Formula & System & Method & Remark & Result \\
\hline
polar orthorhombic (Pca21) Hf0.5Zr0.5O2 with Ge on 6.25% of the cation sites & stress-free, one quasi-random Hf15Zr15Ge2O64 cell & r2SCAN+rVV10 & - & unit-cell volume per cation site 33.44 Å³; mean polar displacement of the anions from their fluorite sites 0.241 Å \\
polar orthorhombic (Pca2_1) ZrO2, Ce on 12.5% of cation sites, dopants filling adjacent cation planes in turn, planes normal to the polar phase's c axis & no applied stress, Zr28Ce4O64 supercell, polarity inversion in 32 f.u. via the lowest-energy unconstrained route found & r2SCAN+rVV10 & - & volume per cation site (TS) 34.82 Å³; calculated energy gap (at the transition state) 2.4 eV \\
B-doped wurtzite AlN with B on 8.33% of cation sites & (0001) growth plane, -3% biaxial strain, disorder represented by a single quasi-random Al44B4N48 supercell & r2SCAN+rVV10 & - & unit-cell volume per cation site 19.04 Å³; c/a 1.679; internal parameter u averaged over the cell 0.3742; mean biaxial stress (tension positive) -17.2 GPa \\
wurtzite AlN with Y on 25% of the cation sites, with the dopants filling whole columns along c & stress-free, Al36Y12N48 cell, lowest unconstrained path found for polarization reversal in 48 formula units & r2SCAN+rVV10 & - & volume per cation site (TS) 24.29 Å³; c/a ratio in the transition-state geometry 1.567; calculated energy gap (at the transition state) 3.1 eV \\
zinc blende GaN doped with 8.33% Nd on the cation sites & no applied stress, one SQS realization with cell contents Ga44Nd4N48 & r2SCAN+rVV10 & - & unit-cell volume per cation site 23.81 Å³ \\
Sc-doped wurtzite GaN with Sc on 58.3% of cation sites & 0 GPa, one Sc28Ga20N48 quasirandom supercell, spatially uniform +P to −P switching through P6_3/mmc & r2SCAN+rVV10 & - & volume per cation site (TS) 24.59 Å³; c/a ratio in the transition-state geometry 1.267; calculated energy gap (at the transition state) 1.7 eV \\
wurtzite-type AlN with magnesium substituted on 8.33% and zirconium on 8.33% of the cation sites & (0001) growth plane, +2% biaxial strain, disorder represented by a single quasi-random Al40Mg4Zr4N48 supercell & r2SCAN+rVV10 & - & unit-cell volume per cation site 22.34 Å³; c/a 1.520; internal parameter u averaged over the cell 0.3939; mean biaxial stress (tension positive) 7.4 GPa \\
Cd-doped wurtzite ZnO with Cd on 25% of cation sites & 0 GPa, one Zn36Cd12O48 quasirandom supercell, spatially uniform +P to −P switching through P6_3/mmc & r2SCAN+rVV10 & - & volume per cation site (TS) 24.29 Å³; c/a ratio in the transition-state geometry 1.297; calculated energy gap (at the transition state) 0.9 eV \\
(La,Si):Hf0.5Zr0.5O2, tetragonal P42/nmc, 12.5% La plus 6.25% Si cation-site substitution with compensating vacancies on 3.12% of O sites & no applied stress, one SQS realization with cell contents Hf13Zr13La4Si2O62 & r2SCAN+rVV10 & the tetragonal cell is distorted, and is tetragonal only on average & unit-cell volume per cation site 34.57 Å³ \\
zinc blende AlN doped with 16.7% Lu on the cation sites & no applied stress, one SQS realization with cell contents Al40Lu8N48 & r2SCAN+rVV10 & - & unit-cell volume per cation site 22.56 Å³ \\
tetragonal (P42/nmc) ZrO2:Gd with Gd at a cation-site fraction of 12.5% and compensating V_O at an O-site fraction of 3.12% & εxx = εyy = 0% referred to the polar phase's (001) plane, this phase's own lowest-energy orientation, one SQS realization, Zr28Gd4O62 & r2SCAN+rVV10 & the tetragonal cell is distorted, and is tetragonal only on average & unit-cell volume per cation site 34.71 Å³; mean biaxial stress (tension positive) 2.2 GPa \\
Ba-doped polar orthorhombic HfO2 (Pca2₁) with Ba on 3.12% of cation sites and charge-compensating vacancies on 1.56% of O sites & εxx = εyy = -3% referred to the polar phase's (001) plane, this phase's own lowest-energy orientation, one SQS realization, Hf31BaO63 & r2SCAN+rVV10 & - & unit-cell volume per cation site 32.91 Å³; mean biaxial stress (tension positive) -4.8 GPa \\
(Mg, O)-codoped zb-Al0.75Sc0.25N (Mg on 4.17% of cation sites, O on 4.17% of anion sites) & no applied stress, one SQS realization with cell contents Al34Sc12Mg2N46O2 & r2SCAN+rVV10 & - & unit-cell volume per cation site 22.77 Å³ \\
La/F co-doped Hf0.5Zr0.5O2 (antipolar o-phase, Pbca, 12.5% La on cation sites, 6.25% F on anion sites) & no applied stress, one SQS realization with cell contents Hf14Zr14La4O60F4 & r2SCAN+rVV10 & - & unit-cell volume per cation site 35.01 Å³ \\
Mg-doped polar orthorhombic ZrO2 (Pca2₁) with Mg on 3.12% of cation sites and charge-compensating vacancies on 1.56% of O sites & (111) growth plane, -1% biaxial strain, disorder represented by a single quasi-random Zr31MgO63 supercell & r2SCAN+rVV10 & - & unit-cell volume per cation site 33.55 Å³; mean polar displacement of the anions from their fluorite sites 0.281 Å; mean biaxial stress (tension positive) -3.3 GPa \\
polar orthorhombic (Pca21) Hf0.5Zr0.5O2 with Ca on 3.12% of the cation sites and compensating vacancies on 1.56% of the O sites & (111) film at -3% biaxial strain, one quasi-random Zr16Hf15CaO63 cell & r2SCAN+rVV10 & - & unit-cell volume per cation site 32.58 Å³; mean polar displacement of the anions from their fluorite sites 0.284 Å; mean biaxial stress (tension positive) -12.6 GPa \\
h-BN-like AlN with 8.33% Gd substitution on the cation sublattice, layers constrained to be planar & epitaxial constraint: wurtzite-phase (0001), biaxial strain +1%, single quasirandom configuration, Al44Gd4N48 & r2SCAN+rVV10 & - & unit-cell volume per cation site 19.95 Å³; c/a 1.405; mean biaxial stress (tension positive) -23.2 GPa \\
polar orthorhombic (Pca21) HfO2 with Ti on 6.25% of the cation sites & clamped to the polar phase's (111) plane at -3% biaxial strain, in its own lowest orientation, one quasi-random Hf30Ti2O64 cell & r2SCAN+rVV10 & - & unit-cell volume per cation site 31.64 Å³; mean biaxial stress (tension positive) -14.1 GPa \\
polar orthorhombic (Pca21) ZrO2 with Ga on 6.25% of the cation sites and compensating vacancies on 1.56% of the O sites & (001) film at -2% biaxial strain, one quasi-random Zr30Ga2O63 cell & r2SCAN+rVV10 & - & unit-cell volume per cation site 32.81 Å³; mean polar displacement of the anions from their fluorite sites 0.254 Å; mean biaxial stress (tension positive) -9.1 GPa \\
AlN in the NaCl (B1) structure containing 12.5% calcium and 12.5% zirconium on the metal sites & no applied stress, one SQS realization with cell contents Al36Ca6Zr6N48 & r2SCAN+rVV10 & - & unit-cell volume per cation site 19.20 Å³ \\
ZrO2 (polar orthorhombic, No. 29) doped with Lu and Ta on 3.12% and 3.12% of the cation sites respectively & no applied stress, one SQS realization with cell contents Zr30LuTaO64 & r2SCAN+rVV10 & - & unit-cell volume per cation site 33.89 Å³; mean polar displacement of the anions from their fluorite sites 0.288 Å \\
La-doped wurtzite Al0.83Sc0.17N with La on 16.7% of cation sites & zero external stress, single Al32Sc8La8N48 SQS cell, lowest-lying free (unconstrained) switching path found, 48-f.u. cell & r2SCAN+rVV10 & - & volume per cation site (TS) 25.12 Å³; c/a ratio in the transition-state geometry 1.566; calculated energy gap (at the transition state) 2.5 eV \\
HfO2 (polar orthorhombic, No. 29) doped with Y and Ta on 6.25% and 6.25% of the cation sites respectively & no applied stress, one SQS realization with cell contents Hf28Y2Ta2O64 & r2SCAN+rVV10 & - & unit-cell volume per cation site 33.30 Å³; mean polar displacement of the anions from their fluorite sites 0.285 Å \\
polar orthorhombic (space group No. 29, Pca2_1) ZrO2 containing V on 12.5% of cation sites and compensating cation-site vacancies on 3.12% of cation sites & zero external stress, single Zr27V4O64 SQS cell, lowest-lying free (unconstrained) switching path found, 32-f.u. cell & r2SCAN+rVV10 & - & volume per cation site (TS) 33.86 Å³; calculated energy gap (at the transition state) 2.0 eV \\